DFT results

alpha-quartz SiO2 (P3221, no. 154) | Tersoff (force field) | energy per atom referenced to the P6222 structure -14.15 meV atom⁻¹
WSi2 (P6/mmm, no. 191) | PET-OMAD-S (machine-learned potential) | energy per atom referenced to the P6222 structure 639.2 meV atom⁻¹